DFT results

RPBE gives interfacial Al at coincident Cu(111)/3C-SiC(-1-1-1) (C-terminated) (one solute atom per 0.72 nm², matched at 13:9 surface cells, rotated by 13.9°, SiC strained by -1.4% and -1.4%) (remark: the same calculation in r2SCAN missed its lab check; an idealized interface, with no sites tried inside the SiC) a Rice-Wang change in the work of separation per solute atom (negative if embrittling) (solute on the Cu fracture surface) of 0.19 eV.
r²SCAN predicts that Ta at the coincidence interface of Cu(111) with Ta-terminated WC-type TaN(0001) (one solute atom per 0.66 nm², matched at 4:3 surface cells, rotated by 30°, TaN strained by -0.6% and -0.6%) (remark: this method missed its lab check; an idealized interface, with no sites tried inside the TaN; the host has moments that may be an artifact; the conductor would break within itself first) has a Rice-Wang change in the work of separation per solute atom (negative if embrittling) (solute on the TaN fracture surface) of 0.75 eV and a change in the work of separation per area (solute on the TaN fracture surface) of 0.18 J/m².
RPBE gives S substituting for Ni at the coincidence interface of NiAl(110) with Ru(0001) (one solute atom per 0.93 nm², matched at 8:15 surface cells, rotated by 30°, Ru strained by -0.2% and -2.2%) (remark: the same calculation in r2SCAN missed its lab check; an idealized interface, with no sites tried inside the Ru; the conductor would break within itself first) a Rice-Wang change in the work of separation per solute atom (negative if embrittling) (solute on the NiAl fracture surface) of -1.33 eV.
r²SCAN predicts that Ni-site Cl at the (011) twin boundary in NiSi (MnP structure type) (one solute atom per 0.66 nm²) (remark: not checked against measurements; a lower, rearranged form isn't counted) has a Rice-Wang change in the work of separation per solute atom (negative if embrittling) (solute at its most stable site on either fracture surface) of -5.09 eV, a change in the work of separation per area (solute at its most stable site on either fracture surface) of -1.23 J/m² and a free-surface segregation energy from a substitutional site in bulk NiSi (negative if bound) (solute at its most stable site on either fracture surface) of -5.81 eV.
r²SCAN predicts that C at the Σ5 (310)[001] symmetric tilt grain boundary in fcc Cu (one solute atom per 0.81 nm²) (remark: only its sign was checked against measurements) has a Rice-Wang change in the work of separation per solute atom (negative if embrittling) (solute at its most stable site on either fracture surface) of 0.02 eV and a change in the work of separation per area (solute at its most stable site on either fracture surface) of 0.00 J/m².
GGA-PBEsol predicts that interstitial N at the metastable form of the coincidence interface of Al-terminated θ-CuAl2(001) with N-terminated WC-type TaN(0001) (one solute atom per 1.08 nm², matched at 3:15 surface cells, rotated by 15°, TaN strained by 0.1% and -3.7%) (remark: the same calculation in r2SCAN missed its lab check; an idealized interface, with no sites tried inside the TaN; the clean interface may be only metastable; a lower structure may exist; the fracture surfaces are metastable; the conductor would break within itself first) has a Rice-Wang change in the work of separation per solute atom (negative if embrittling) (solute on the CuAl2 fracture surface) of -0.01 eV.
RPBE predicts that Al at the Σ11 (113)[1-10] symmetric tilt grain boundary in bcc Mo (one solute atom per 0.99 nm²) (remark: only its sign in r2SCAN was checked against measurements) has a Rice-Wang change in the work of separation per solute atom (negative if embrittling) (solute at its most stable site on either fracture surface) of -0.54 eV.
r2SCAN+rVV10 predicts that Cl substituting for Si at the coincidence interface of C54 TiSi2(001) with two sheets of graphene (one solute atom per 0.59 nm², matched at 1:4 surface cells, rotated by 0.1°, graphene strained by -2.8% and -3.4%, with a the shortest axis and c the longest) (remark: the same calculation in r2SCAN missed its lab check; an idealized interface, with no sites tried inside the graphene) has a Rice-Wang change in the work of separation per solute atom (negative if embrittling) (solute on the TiSi2 fracture surface) of -0.95 eV and a change in the work of separation per area (solute on the TiSi2 fracture surface) of -0.26 J/m².